Simulation summary

diamond cubic Si, Liᵢ–Oᵢ complex, charge +1, Cs symmetry, local vibrational mode: the 2nd highest of 4
functional: r2SCAN
harmonic wavenumber: 594 cm^-1
harmonic wavenumber for a supercell of 64 lattice sites with single-k-point sampling: 605 cm^-1